Computed values

cyclo-CCH(O)CH₂CH₂CCHCH₂CH adsorbed on Ir(111)
functional: r²SCAN+rVV10//rev-vdW-DF2
remark: the same calculation in rev-vdW-DF2 missed its lab check
energy of formation from H₂O(g), CH₄(g) and H₂(g): 7.33 eV

NCCN* on Ru(101̄5)
functional: optB88-vdW//rev-vdW-DF2
remark: the same calculation in rev-vdW-DF2 missed its lab check
energy of formation from NH₃(g), CH₄(g) and H₂(g): 3.50 eV

O vacancy holding two H in amorphous In-Ga oxide (In:Ga = 1:5), site-averaged, Fermi level at the conduction band minimum (n-type limit), ½O₂ and ½H₂ references
functional: HSE06 (relaxed in HSE06)
remark: a learned potential made the glass; not checked against measurements
ΔEf (charge +2): 4.09 eV
ΔEf (charge 0): 4.10 eV

N on O's site in amorphous InGaZnO4 of low density (5.24 g/cm³), at an O site originally bonded to Zn at 2.02 Å, Zn at 2.04 Å, In at 2.22 Å, In at 2.23 Å, Fermi level at the conduction band minimum, against ½N2 and ½O2
functional: DD-PBE0
remark: a learned potential made the glass; not checked against measurements, and a related check on crystals missed; one site in one model; includes a lasting rearrangement of the glass
ΔEf (charge +1): 6.39 eV

Al(dmap) adsorbed on Ni(111), dmap: 1-dimethylamino-2-propoxide
functional: optB88-vdW//rev-vdW-DF2
remark: the same calculation in rev-vdW-DF2 missed its lab check
formation energy E_f with respect to solid aluminum and gaseous CH₄, H₂O, NH₃ and H₂: 1.01 eV

Hf(HN(CH3)2)(N(CH3)2)3(NH) adsorbed on Hf/N-terminated HfN(100)
functional: r²SCAN+rVV10//rev-vdW-DF2
remark: the same calculation in rev-vdW-DF2 missed its lab check; the program warned about an electronic state
formation energy relative to Hf(s), CH₄(g), NH₃(g) and H₂(g): 0.86 eV

CC(O)CC(CF₂)O adsorbed on Al-terminated theta-CuAl₂(001)
functional: r²SCAN+rVV10//rev-vdW-DF2
remark: the same calculation in rev-vdW-DF2 missed its lab check; the surface itself rearranges
formation energy relative to CH₄(g), H₂O(g), HF(g) and H₂(g): 8.43 eV

Cl occupying the oxygen site in amorphous 1:2:1 In-Ga-Zn oxide, on the oxygen site formerly bound to zinc at 1.99 Å, indium at 2.16 and 2.23 Å and gallium at 2.18 Å, Fermi energy at the conduction band edge, with respect to ½Cl₂ and ½O₂
functional: HSE06 (relaxed in HSE06)
remark: a learned potential made the glass; not checked against measurements; one site in one model
ΔEf (charge +1): 2.04 eV

SiH₃SiH₂ on O/Mo(110) at an O precoverage of 10.7 atoms/nm², cell cross-section 1.12 nm^2
functional: optB88-vdW//rev-vdW-DF2
remark: the same calculation in rev-vdW-DF2 missed its lab check on clean surfaces; the layer rearranges into a higher form than its reference, and a lower one may exist; an adsorbed state may be short-lived; the layer has a lower arrangement that the search missed
ΔEf [SiH₄(g)/H₂(g) reference]: -1.27 eV
shift in adsorption energy vs. the clean surface (positive if weaker): 0.82 eV

H* on Si-terminated tetragonal MoSi₂(112) with additional Si preadsorbed at a coverage of 9.7 nm⁻², cell cross-section 1.24 nm^2
functional: optB88-vdW//rev-vdW-DF2
remark: the same calculation in rev-vdW-DF2 missed its lab check on clean surfaces; the surface itself rearranges; the layer has a lower arrangement that the search missed
formation energy with H₂(g) as the reference state: -0.57 eV
shift in adsorption energy vs. the clean surface (positive if weaker): -0.03 eV

AlH(iPr-amd) adsorbed on Co(0001), iPr-amd: N,N'-diisopropylacetamidinate
functional: RPBE//rev-vdW-DF2
remark: the same calculation in rev-vdW-DF2 missed its lab check; some starts fell apart, so it may be short-lived
formation energy relative to Al(s), CH₄(g), NH₃(g) and H₂(g): 9.11 eV

N occupying the oxygen site in amorphous 3:1:1 In-Ga-Zn oxide, original O coordination: 1 Ga at 1.86 Å, 1 Zn at 2.06 Å, 2 In at 2.34 and 2.48 Å, electron chemical potential at the CBM, referred to half a molecule each of N₂ and O₂
functional: DD-PBE0
remark: a learned potential made the glass; not checked against measurements, and a related check on crystals missed; a single hole may be bound too weakly; one site in one model
ΔEf (charge 0): 4.66 eV

Ta((CH3)3CN)(N(CH3)2)2 adsorbed on N-terminated ε-TaN(10-11)
functional: r²SCAN+rVV10//rev-vdW-DF2
remark: the same calculation in rev-vdW-DF2 missed its lab check
formation energy relative to Ta(s), CH₄(g), NH₃(g) and H₂(g): 2.07 eV

NiHCl adsorbed on Al/Ni-terminated NiAl(110)
functional: rev-vdW-DF2
remark: this method missed its lab check
E_form (ref. Ni(s), HCl(g)): -0.91 eV

N occupying the oxygen site in amorphous 2:1:1 In-Ga-Zn oxide, oxygen position formerly bound to gallium (1.87 Å) and indium (2.05, 2.14 Å), electron chemical potential at the CBM, atomic references ½N₂ and ½O₂
functional: HISS
remark: a learned potential made the glass; not checked against measurements, and a related check on crystals missed; one site in one model
ΔEf (charge +1): 6.59 eV
ΔEf (charge -1): 4.08 eV

an O vacancy near the interface of amorphous Al2O3 on amorphous InGaZnO4, 0.4 Å into the amorphous Al2O3 from interface 2, at a site bonded to 2 Al + 2 In, Fermi level at the VBM of amorphous InGaZnO4, against O2 molecules
functional: r2SCAN meta-GGA
remark: one site in one model; includes a wider rearrangement of the stack; not converged with the cell's size; an unsure charge correction; a lower structure may be missing; not checked against measurements
ΔEf, charge state +2: 0.51 eV

interstitial O in amorphous In-Ga-Zn oxide (In:Ga:Zn = 10:1:1), at a site where it rests at charge 0 as a peroxide ion, with O bonded to In at 2.13 Å, In at 2.20 Å, and O bonded to In at 2.14 Å, In at 2.29 Å, In at 2.47 Å, Fermi level at the conduction band minimum, against ½O2
functional: DD-PBE0
remark: a learned potential made the glass; not checked against measurements, and a related check on crystals missed; one site in one model
ΔEf (charge 0): 1.08 eV
ΔEf (charge -2): -1.04 eV

Al(CH3)2Cp adsorbed on Al-terminated γ-TiAl(110)
functional: optB88-vdW//rev-vdW-DF2
remark: the same calculation in rev-vdW-DF2 missed its lab check; some starts fell apart, so it may be short-lived
formation energy (against Al(CH3)2Cp(g)): -1.10 eV
energy of formation from Al(s), CH₄(g) and H₂(g): 5.75 eV

Al/Co-terminated CoAl(110) with adsorbed Al(CH₃)₂Cl₂
functional: RPBE//rev-vdW-DF2
remark: the same calculation in rev-vdW-DF2 missed its lab check; a bond is so stretched that an adsorbate may be little more than its pieces; a pose with a barely broken bond is lower; some starts fell apart, so it may be short-lived
formation energy relative to Al(s), CH₄(g), HCl(g) and H₂(g): -1.31 eV

F_O in amorphous In-Ga oxide (In:Ga = 1:1), oxygen position formerly bound to gallium (1.83 Å) and indium (2.11, 2.16 Å), electron chemical potential at the CBM, atomic references ½F₂ and ½O₂
functional: DD-PBE0
remark: a learned potential made the glass; not checked against measurements; one site in one model
ΔEf (charge +1): -0.12 eV

self-trapped holes (a peroxide at charge +2) in amorphous In-Zn oxide (In:Zn = 1:2), on atoms within a few Å of an O site at the top of the valence band, originally bonded to Zn at 1.99 Å, In at 2.12 Å, In at 2.41 Å, Zn at 2.49 Å, Fermi level at the conduction band minimum, against the perfect film
functional: HISS
remark: a learned potential made the glass; not checked against measurements, and a related check on crystals missed; one site in one model
ΔEf (charge +2): 3.57 eV

cyclo[CCCHCHCH] adsorbed on Al/Sc-terminated Al3Sc(111) precovered with 13.8 Al per nm², cell cross-section 1.16 nm^2
functional: rev-vdW-DF2
remark: this method missed its lab check on clean surfaces; the surface itself rearranges; an adsorbed state may be short-lived
ΔEf [CH₄(g)/H₂(g) reference]: 5.72 eV
shift in adsorption energy vs. the clean surface (positive if weaker): 0.51 eV

CF₃CO on CO-precovered Rh(111) (4.0 CO/nm²), cell cross-section 1.01 nm^2
functional: rev-vdW-DF2
remark: this method missed its lab check on clean surfaces
formation energy relative to H₂O(g), CH₄(g), HF(g) and H₂(g): 3.71 eV
shift in adsorption energy vs. the clean surface (positive if weaker): 0.08 eV

Ti(CH3CH(CH3)O)3(CH3C(CH3)O) adsorbed on Si/Ti-terminated C54-TiSi2(131) (axes a < b < c)
functional: RPBE//rev-vdW-DF2
remark: the same calculation in rev-vdW-DF2 missed its lab check
formation energy relative to Ti(s), CH₄(g), H₂O(g) and H₂(g): 6.66 eV